Simulation summary

(2×1) dimer reconstruction of silicon (100) bearing one chemisorbed hydrogen atom on each dimer atom, reaction Si-H* + Zr(NMe2)4 → Si-NMe2* + ZrH(NMe2)3 (ligand's swap with surface hydrogen), lateral cell size 1.18 nm² by r2SCAN+rVV10 (remark: not checked against measurements) => energy change on reactant adsorption (adsorbed minus separated) -0.70 eV, reaction energy with reactants and products at infinite separation 0.42 eV, ΔE (separated reactants → adsorbed products, before desorption) -0.62 eV, energy change on desorption of the product molecule (adsorbed → gas) 1.04 eV
amorphous SiO₂ with a surface OH concentration of 4.1 × 10¹⁴ cm⁻², etch step (*O)2SiF(OH) + HCl(g) → (*O)2SiClF + H2O(g) (HCl replacing OH), 1.45 nm² cell, Si site starting with one 1.59 Å bond to F and 1.59, 1.61 and 1.63 Å bonds to O by RPBE//r2SCAN+rVV10 (remark: not checked against measurements; one patch of a glass that a learned potential made; one site of one small amorphous model; the reference surface relaxed to a lower form; the surface is metastable, as it has a lower form) => energy of adsorption before the reaction step (negative if bound) -0.15 eV